Simulation summary

Formula  Space group  Method  Average distance between K and its 6 nearest neighbours [Å]  Average distance between Cs and its 6 nearest neighbours [Å]
CsK3Sc2In2O8  C2/m  HSE06  2.810  2.810
ordered Cs1.5K0.5ScInO4  C2/m  HSE06  2.957  2.947